DFT results

IrPd5Zn6 (space group Cmmm) was studied in r2SCAN meta-GGA, where its ΔE_f equals -0.55 eV/atom.